Calculated properties

DFT (r2SCAN) predicts that crystalline Re3Ni on amorphous HfSiO4 with 7 O/nm² between them (remark: a learned potential made the glass; this method failed its lab check) has an effective work function of 5.513 eV. DFT (r2SCAN) gives the crystalline AlW–amorphous Al$_{2}$O$_{3}$ interface, interfacial oxygen 2 nm⁻² (remark: a learned potential made the glass; this method failed its lab check) an effective work function of 4.118 eV. DFT (r2SCAN) predicts that the PbSi$_{3}$–amorphous Al$_{2}$O$_{3}$ interface (remark: a learned potential made the glass; this method failed a lab check: effective work function on HfO₂) has an effective work function of 4.281 eV. DFT (r2SCAN) predicts that crystalline ZrAlN2 on amorphous HfO2 with 2 O/nm² between them (remark: a learned potential made the glass; this method failed its lab check) has an effective work function of 3.395 eV. DFT (r2SCAN) gives the Pb$_{3}$Ni–amorphous Al$_{2}$O$_{3}$ interface (remark: a learned potential made the glass; this method failed a lab check: effective work function on HfO₂) an effective work function of 4.110 eV. DFT (r2SCAN) predicts that the crystalline NbWC$_{2}$–amorphous HfO$_{2}$ interface, interfacial oxygen 7 nm⁻² (remark: a learned potential made the glass; this method failed its lab check) has an effective work function of 4.522 eV. DFT (r2SCAN) gives crystalline W3Nb on amorphous ZrO2 with 7 O/nm² between them (remark: a learned potential made the glass; this method failed its lab check) an effective work function of 4.297 eV. DFT (r2SCAN) predicts that the crystalline Hf–amorphous ZrO$_{2}$ interface, interfacial oxygen 4.5 nm⁻² (remark: a learned potential made the glass; this method failed its lab check) has an effective work function of 3.390 eV.